| formula | symmetry | case | theory | result |
|---|---|---|---|---|
| trigonal ordered WS$_{0.5}$Se$_{0.75}$Te$_{0.75}$ | P3m1 | - | rVV10 | minimum optical phonon frequency ω$_{min}$ at the Γ point (imaginary modes negative) 14.03 1/cm |
| wurtzite ZnSe | P6$_{3}$mc | +0.75% biaxial strain in the (0001) plane | DFT-PBE | strain energy 1.183 meV atom⁻¹; direction-averaged in-plane stress σ$_{ip}$ (positive for tension) 0.992 GPa |